First-principles data

compound & space group & system & expt. & functional & remark & result \\
\hline
Zr$_{4}$TlC$_{3}$ & P6$_{3}$/mmc & - & - & the Boltzmann equation for a metal (r²SCAN, scaled by Ziman's formula, with PBEsol's spin-orbit correction) & - & electrical resistivity due to phonon scattering at 77 K in the Ziman approximation, using r2SCAN with any correction for spin-orbit interaction 3.83 micro-ohm cm \\
Fe3Ni13 & Im-3m & - & - & r²SCAN & - & maximum atomic magnetic moment μ$_{max}$ 3.16 μ_B; saturation magnetic polarisation J$_{s}$ 1.25 T; absolute spin polarisation at the Fermi level 61 %; energy by which FM order is favored over the best competing order 66 meV per magnetic atom \\
NaCl-type calcium telluride & - & no spin & CaTe (B1, Fm-3m): density = 4.33 g/cm³; CaTe (Fm-3m): cohesive energy = 662 kJ/mol (heats of formation) & r²SCAN & - & ρ 4.28 g/cm3; E$_{coh}$ per atom 4.10 eV atom⁻¹ \\
Rb$_{2}$W$_{2}$O$_{7}$ (rubidium ditungstate) & P2$_{1}$/c & - & - & r²SCAN+U & - & total magnetic moment per atom 0.0 μB/atom \\
HfZn & Pm$\bar{3}$m & - & - & r²SCAN+rVV10 & - & average volume per atom 17 Å^3/atom \\
Cu$_{2}$GeTeSe$_{2}$ & Cmc2$_{1}$ & - & - & HSEsol & - & average volume per atom 23 Å^3/atom \\
Nd$_{2}$Pt$_{2}$O$_{7}$ & Fd$\bar{3}$m & - & - & r²SCAN & - & B$_{0}$ 202 GPa \\
TlBiP$_{2}$Se$_{6}$ & P2$_{1}$/c & (100) facet & - & r²SCAN+rVV10 & - & E$_{vac}$ − E$_{VBM}$ 5.4 eV \\
BaBe$_{2}$(BO$_{3}$)$_{2}$ & Fddd & - & - & r²SCAN & - & formation enthalpy -3.0 eV atom⁻¹ \\
Hf$_{2}$ZrPb & Cmcm & - & - & Meep, on r²SCAN & - & image contrast of the mask's dense lines 92.5 %; mask-induced best-focus difference between two pitches 9.0 nm \\
Ag$_{2}$Au$_{3}$Ga & C2/c & - & - & r²SCAN & - & shear elastic modulus 21 GPa; Young's modulus 60 GPa \\
Na4GaAl2Si3O12Br & Cc & - & - & r²SCAN & - & formation enthalpy -2.8 eV atom⁻¹ \\
Rb2ZnSnTe4 & I-42m & - & - & AMSET without the carriers' screening of phonons (r²SCAN's bands fitted to HSE06's, with spin-orbit coupling) & - & AMSET-calculated hole mobility μ$_{h}$ at 900 K 5 cm2/V·s; peak thermoelectric power factor (PF) for holes calculated with AMSET at 900 K 9.2 μW/(cm K²); thermoelectric power from AMSET for 10¹⁹ holes/cm³ at 900 K 490 μV K⁻¹; p-type zT_max at 900 K for an assumed κ$_{lat}$ 0.62; hole mobility μ$_{h}$ at 900 K along the second-highest-mobility axis (AMSET) 5 cm2/V·s; hole POP scattering rate at 900 K (undoped crystal) 309.5 per ps \\
Mg2Sn3O8 & P63mc & - & - & evGW0 from r²SCAN & - & evGW0 direct band gap 4.96 eV \\
Y2Zr2N3 & R-3m & - & - & r²SCAN & the magnetic order is undecided & total magnetic moment per atom 0.1 μB/atom \\
Ta$_{3}$C$_{2}$ & R$\bar{3}$m & - & - & r²SCAN, from the Fermi surface & - & mean free-carrier plasma frequency ω$_{pl}$ 5.28 eV \\